* AgBiTe2 in R-3m: r2SCAN+rVV10 shear modulus 21 GPa, Young's modulus 57 GPa
* gadolinium iridium boride GdIr3B2 in P6/mmm: r²SCAN shear modulus 142 GPa, Young's modulus 362 GPa